Computed values

beta-BiFeO3 (Pnma)
functional: r2SCAN+U
maximum altermagnetic spin splitting: 0.20 eV
average altermagnetic spin splitting: 0.040 eV
energy gain of the most stable altermagnetic configuration over the lowest non-altermagnetic one: 26.7 meV per magnetic atom